| formula | space group | method | ΔH_f [eV atom⁻¹] | measured |
|---|---|---|---|---|
| wurtzite beryllium monosulfide | P63mc | r2SCAN+rVV10 | -1.23 | BeS (zincblende, F-43m): formation enthalpy = -56 kcal/mol (298.15 K, solution calorimetry) |
| BeCoCr4O8 | F-43m | r2SCAN+U | -2.30 | - |
| Tl2HgS4 | I-42d | r2SCAN+rVV10 | -0.19 | - |
| CsScO2 | P21/c | r2SCAN+rVV10 | -2.91 | - |